an interstitial W atom in hydrogenated amorphous carbon (a-C:H) containing 36 at.% H (charge state 0, averaged over the lowest-energy site in each cell) was studied in HSE06 on r2SCAN geometries (remark: not checked against measurements; the glass is a bond-switching model; the glass settled further in some cells; an electronic state is unsure), where its solution energy (against a free W atom) equals -4.45 eV. Within r²SCAN, an O atom (bonded to 4 In; 2.75 Å from the defect) at interstitial H (charge -1; as a hydroxyl; nearest metals In at 2.3 Å, In at 2.6 Å, In at 2.7 Å, In at 2.9 Å and In at 3.0 Å) in In2O3 (amorphous) (remark: not checked against measurements; a learned potential made the glass; metals trap two of the electrons, and in HSE06 such forms are almost never as stable as charge +1; includes a lasting rearrangement of the glass; without the cell's charged background, about 0.2 eV higher per unit of positive charge; with the core hole its sign may differ) is found to have an initial-state O 1s binding-energy shift (relative to its element's mean in the defect-free film) of 0.19 eV and an initial-state O 1s binding-energy shift (relative to the same atom without the defect) of -0.24 eV. Mo60Si15O25 in the amorphous state (melt-quenched, frozen ions) was studied in LDA + Kubo-Greenwood on PBEsol geometries (remark: the same calculation in r2SCAN missed its lab check on glasses; a learned potential made the glass), where its residual resistivity equals 223 μΩ cm. Within HSE06-D3(BJ) on r2SCAN+rVV10 geometries, an antiparallel bilayer of CdI2-type PbCl2 in AbC CbA stacking (sites lettered from the bottom, anions in capitals) (remark: not checked against measurements; sensitive to the layer spacing, which this method didn't relax) is found to have an energy relative to AbC AcB stacking of 119.01 meV per unit cell. An ordered monolayer of the carboxylic acid C19H38O2 (R-COOH → RCOO* + ½ H2, R = octadecyl) on clean palladium (111) surface (surface density 3.81 molecules per nm², 1 in each cell) was studied in rev-vdW-DF2 (remark: this kind of calculation missed its lab check; r2SCAN+rVV10's magnetism here may be an artefact; such tilts were far too large), where its tilt of the tails from the surface normal equals 48 degrees. Within ωB97M-V//ωB97X-D3(BJ), the reactant complex of the gas-phase silylation Ru(Me-amd)2(CO)2 + SiH2Cl2 → Ru(Me-amd)(SiHCl2)(CO)2 + HMe-amd (singlet; HMe-amd: N,N'-dimethylacetamidine, Me-amd: N,N'-dimethylacetamidinate) (remark: not checked against measurements) is found to have an enthalpy at 298 K relative to the separated reactants of -24.8 kJ/mol. Within r2SCAN on HSE06 geometries, Fe on Zr's site in monoclinic ZrO2 (P21/c) (charge -2, spin 2, about C1 symmetry, nucleus: O with 3 Zr at 2.09 to 2.21 Å and 1 Fe at 2.29 Å, 2.29 Å from the atom with the most spin) (remark: in a test radical the isotropic part was over 25% off the all-electron value) is found to have an isotropic ¹⁷O hyperfine coupling a of -7.69 MHz and an axial ¹⁷O hyperfine coupling b (A∥ = a + 2b) of -1.86 MHz. Within r2SCAN on HSE06 geometries, Pd on the Sn site in rutile SnO2 (P42/mnm, tetragonal) (charge +1, spin 1/2, about C2v symmetry, nucleus: Sn with 6 O at 2.06 to 2.09 Å, 4.87 Å from the atom with the most spin, mean of 4 alike) is found to have a net spin on the atom (in its Voronoi cell) of 0.000 electrons. the pre-reaction complex of the gas-phase protolysis IrF6 + H2O2 → Ir(OOH)F5 + HF (quartet state) was studied in ωB97X-D3(BJ), where its H-F distance (bond that the reaction forms) equals 1.29 Å and its H-F Mayer bond order (bond that the reaction forms) equals 0.31. gas-phase [Co(tmeda)Cl2] + Cl ⟶ [Co(CH3N(CH2)CH2CH2N(CH3)CH3)Cl2] + HCl (tmeda: tetramethylethylenediamine) was studied in r2SCAN-D4 on a saddle from the learned potential OrbMol-v2 (remark: not checked against measurements; DFT didn't confirm this saddle), where its transition-state electronic energy relative to the separated reactants (triplet path) equals -66.8 kJ/mol. Interstitial Re in WSi2 (I4/mmm) was studied in RPBE on r2SCAN geometries (remark: not checked against measurements; may not be converged with the cell's size), where its solution energy (against bulk Re) equals 7.65 eV. Within HISS, a near-interface Ga dangling bond with three As back-bonds at HfO2/GaAs(110) (1.0 Å into the GaAs from interface 1, the upper (110) face of GaAs against HfO2, total charge +1, reaction: Ga-H + H on an anion → bare Ga + H2) (remark: one path at one site in one model; the reactants have a lower arrangement; not checked against measurements) is found to have an energy of the initial state relative to the neutral dangling bond alone, H2 in the gas and a hole at the valence edge of GaAs of -1.37 eV. the reaction SiH3N(CH3)2* → SiH2N(CH3)2* + H* on Si-terminated TaSi2(10-12) precovered with 3.9 N(CH3)2 per nm² (1.53 nm² cell) was studied in harmonic transition-state theory on RPBE//rev-vdW-DF2 (remark: the layer rearranges into a higher form than its reference, and a lower one may exist; any barrier to entering the layer is left out; no saddle, as the path falls straight to the products; may be too fast, as any rise to the separated fragments isn't counted), where its log10 of the reaction probability per collision from the gas (300 °C, if the layer doesn't block it) equals -18.2. the reaction CH3CH2OH* + Cl* → CH3CH2O* + HCl* on Mo(110) precovered with 8.0 Cl per nm² (1.12 nm² cell) was studied in harmonic transition-state theory on r2SCAN+rVV10//rev-vdW-DF2 (remark: the same calculation in rev-vdW-DF2 missed its lab check on clean surfaces' barriers; the layer rearranges into a higher form than its reference, and a lower one may exist; the barrier may be too high, as the path starts above the reactants' lowest state; may be too fast, as any rise to the separated fragments isn't counted), where its log10 of the forward rate constant in s⁻¹ (200 °C, per site at unit coverages) equals -0.6, its log10 of the forward rate constant in s⁻¹ (300 °C, per site at unit coverages) equals 1.8 and its log10 of the forward rate constant in s⁻¹ (400 °C, per site at unit coverages) equals 3.5. He migration by the interstitial mechanism in Ta (P42/mnm) (in the fastest direction, nearly isotropic, under 1 bar of He, as if the solution stayed dilute and no compound formed) was studied in RPBE + harmonic transition-state theory on rescaled r2SCAN geometries and vibrations (remark: not checked against measurements), where its log10 of the permeability in atoms/(m s) (100 °C) equals -36.1, its log10 of the permeability in atoms/(m s) (400 °C) equals -12.9 and its log10 of the permeability in atoms/(m s) (800 °C) equals -2.1. Within r2SCAN on r2SCAN+rVV10 geometries, a Br atom (in AlBr; bonded to Al) of the adsorbed product of the step O-H* + O-AlBr2* → (O)2AlBr* + HBr (earlier: AlBr3 monomer binds at O-H and loses Br as HBr) on amorphous SiO2 with 4.1 OH per nm² (coverage 0.69 per nm²) (remark: one small patch, and a learned potential made the glass; the surface is metastable, as it has a lower form; the product may have lower forms) is found to have a Bader charge of Br (ground state) of -0.77 e, a Bader charge of Br (with the core hole, counting its charge) of 0.07 e and an adsorbate's gain of Bader electrons with the core hole (which overstates the charge transfer) of 0.15. Within r2SCAN+rVV10//rev-vdW-DF2, COOH on Rh(211) in the presence of preadsorbed EtCp (1.7 ligands/nm²) (cell cross-section 1.78 nm^2) (remark: the same calculation in rev-vdW-DF2 missed its lab check on clean surfaces; the slab's lower magnetic state isn't used; the clean surface's cell may differ in width) is found to have a change in adsorption energy from the clean surface (positive if weaker) of -0.14 eV. An F atom (bonded to Ge of the surface; one of 3 alike) of reacted ClF3 (split into Cl (on Ge) and 3 × F (on Ge)) on bare Ge(100) p(2×2) surface with tilted dimers (adsorption density 0.78 nm⁻²) was studied in HSE06 ΔSCF on r2SCAN+rVV10 geometries (remark: not checked against measurements; other products may be lower), where its core-level F 1s binding-energy shift (relative to F bonded to Cl in gaseous ClF3, a mean over 3 such atoms) equals -4.44 eV. A surface Ga atom (bonded to 3 O, and to N of the adsorbate; 1.4 Å below the adsorbate-free surface's top heavy atom) beside the adsorbed product of the step O-H* + O-Zr(C5H5)(NMe2)2* → (O)2Zr(C5H5)(NMe2)* + HNMe2 (earlier: ZrCp(NMe2)3 binds at O-H and loses NMe2 as HNMe2) on non-crystalline InGaZnO4 carrying 6.9 OH per nm² of surface (adsorption density 0.86 nm⁻²) was studied in r2SCAN+rVV10 (remark: one small patch, and a learned potential made the glass; the surface is metastable, as it has a lower form; the product may have lower forms), where its shortest bond length Ga-O equals 1.79 Å, its longest bond length Ga-O equals 1.97 Å and its bond length Ga-N (to the adsorbate) equals 1.92 Å. Within HSE, C_O near the a-SiO2/a-InGaZnO4 interface (model 2) (3.4 Å into the a-InGaZnO4 from interface 2) (remark: one site in one model; one charge is only metastable; the glass itself may hold the carrier; includes a wider rearrangement of the stack; its depth differs with its charge; this method missed its lab check) is found to have a transition level above valence band of amorphous InGaZnO4 (+4/-2) of 2.83 eV. A complex of N on the O site and N on the O site in hexagonal La2O3 (P-3m1, trigonal) (charge +1, spin 1/2, on the O site with 6 La at a mean 2.73 Å and the O site with 4 La at a mean 2.39 Å, about Cs symmetry, nucleus: La with 6 O at 2.35 to 2.78 Å and 1 N at 2.65 Å, 2.65 Å from the atom with the most spin) was studied in r2SCAN on HSE06 geometries (remark: this charge is never the stable one), where its net spin on the atom (in its Voronoi cell) equals 0.022 electrons. tetragonal (P42/nmc) Hf0.5Zr0.5O2 with Al on 9.38% of the cation sites and V on 9.38% of the cation sites (stress-free, one quasi-random Hf13Zr13Al3V3O64 cell) was studied in r2SCAN+rVV10 (remark: the tetragonal cell is distorted, and is tetragonal only on average), where its density equals 7.466 g/cm³ and its effective polar phonon frequency equals 280 cm-1. A Ru atom (bonded to 4 O, and to As of the surface) of intact adsorbed RuO4 on bare (110) face of GaAs (adsorption density 0.74 nm⁻²) was studied in r2SCAN ΔSCF on r2SCAN+rVV10 geometries (remark: not checked against measurements; partly dissociated, with a bond stretched by over 18%; a bond of the surface opens; less sure for a transition metal in a compound), where its initial-state part of the Ru 3d5/2 shift (relative to Ru bonded to 4 O in gaseous RuO4) equals -3.62 eV. Within binary-encounter-Bethe (BEB) theory on G0W0 levels//ωB97X-D3(BJ), gaseous Rh(acac)(C2H4) (name: (acetylacetonato)(ethylene)rhodium) (remark: not checked against measurements) is found to have a peak total electron-impact ionization cross section of 30.1 Å² and an electron energy at the peak of the ionization cross section of 76 eV.